DFT results

tantalum nitride (space group P-6m2), interstitial He (He_i) diffusion, in the fastest direction, along [001], under 1 bar of He, as if the solution stayed dilute and no compound formed by RPBE + harmonic transition-state theory on rescaled r²SCAN geometries and vibrations (remark: not checked against measurements) → log₁₀ of the permeability Φ (atoms m⁻¹ s⁻¹) at 100 °C -69.4, log₁₀ of the permeability Φ (atoms m⁻¹ s⁻¹) at 400 °C -31.4, log₁₀ of the permeability Φ (atoms m⁻¹ s⁻¹) at 800 °C -13.7
amorphous Al2O3 surface bearing 7.2 OH groups per nm², reaction O-H* + Ta(NMe2)5 → O-Ta(NMe2)4* + HNMe2 (Ta(NMe2)5 = pentakis(dimethylamido)tantalum), 1.11 nm² cell, gas at 10 Pa by transition-state theory on optB88-vdW//r²SCAN+rVV10 (remark: not checked against measurements; one patch of a glass that a learned potential made; other bonds change too; the slab has a lower form) → Arrhenius-form activation energy for release of the gaseous product from the surface at 250 °C 0.85 eV, log10 of the rate coefficient for desorption of the gaseous product in s⁻¹ at 250 °C 10.1
the gas-phase dissociative ionization e⁻ + Ta(SiMe3)F4 → Ta(SiMe3)F3⁺ + F + 2 e⁻ by r²SCAN-D4//ωB97X-D3(BJ) (remark: not checked against measurements) → minimum energy thermochemically required for the reaction at 0 K 12.70 eV
hydroxylated (-111) face of monoclinic-phase ZrO2 bearing 4.5 bridging OH groups per square nanometer, Zr atom (in C9H17N2O3Zr; bonded to 2 N and 3 C, and to 2 O of the surface) of the adsorbed product of the step O-Zr(C5H5)(NMe2)2* + O3 → O-Zr(NMe2)2(C5H5O3)* (earlier: ZrCp(NMe2)3 binds at O-H and loses NMe2 as HNMe2), coverage 0.75 per nm² by r²SCAN ΔSCF on r²SCAN+rVV10 geometries (remark: its lab check passed, but had no case like this; its calibration, in a metal, may not carry over; the product may have lower forms; less sure for a transition metal in a compound) → Zr 3d5/2 XPS peak position on a binding-energy scale zeroed at the adsorbate-free surface's vacuum level and calibrated with one measured line 185.32 eV